Calculated properties

[SevenNet-l3i5 (machine-learned potential)] orthorhombic BiPdCoAs in Pmm2, orthorhombic: formation energy = -0.16 eV atom⁻¹
[PET-OMat-S (machine-learned potential)] rhombohedral TaSiC2 in R3m, rhombohedral, on the lattice of TiSiC2: C44 = 50.72 GPa, Hill-averaged Poisson ratio = 0.337, longitudinal acoustic velocity (polycrystalline average) = 6.438 km/s, aggregate shear-wave velocity VS = 3.195 km/s, θD from the mean sound velocity = 467.2 K
[LDA] rhombohedral PbGeBi2 in R3m, rhombohedral: cell volume per atom = 28.6 Å^3/atom
[r²SCAN] monoclinic dilithium sulfate, -1.5% uniaxial strain along [010]: electron effective mass m* = 0.63 m0
[r²SCAN] HfTaSi2 in P4/mmm: cell volume per atom = 17.9 Å^3/atom
[PBEsol] trigonal HgCdSTe in P3m1, trigonal: cell volume per atom = 29.7 Å^3/atom
[PBE] orthorhombic Zn2CdMgO4 in Amm2, orthorhombic, +1% uniaxial strain along [100]: cell volume per atom = 14.0 Å^3/atom
[LDA] tetragonal LuSiGeNbO8 in I-4m2, tetragonal, on the lattice of LaSiGeNbO8 (remark: doubtful): electron effective mass m* = 2.47 m0